Calculations on adsorbed MoCl4 on the Si-terminated tetragonal-phase MoSi2(112) slab with a preadsorbed N(CH3)2 coverage of 4.0 nm⁻² (cell cross-section 1.24 nm^2) with rev-vdW-DF2 (remark: the surface itself rearranges; a bond is so stretched that an adsorbate may be little more than its pieces; the layer rearranges into a higher form than its reference, and a lower one may exist; an adsorbed state may be short-lived) yield a d_min(Mo–Si), adsorbate Mo to surface Si of 2.38 angstrom, a shortest molybdenum-molybdenum bond from adsorbate to surface of 2.53 angstrom, a d_min(Cl–Si), adsorbate Cl to surface Si of 2.17 angstrom and a longest Mo–Cl bond in the adsorbed species of 2.62 angstrom.
With rev-vdW-DF2, we obtain for MoOBr4 on the Si-terminated (110) surface of Mo5Si3 a d_min(Mo–Si), adsorbate Mo to surface Si of 2.56 angstrom, a shortest molybdenum-molybdenum bond from adsorbate to surface of 3.17 angstrom, a d_min(Br–Si), adsorbate Br to surface Si of 2.45 angstrom, a d_min(Br–Mo), adsorbate Br to surface Mo of 2.60 angstrom, a d_min(O–Si), adsorbate O to surface Si of 1.65 angstrom and a longest Mo–Br bond in the adsorbed species of 2.75 angstrom.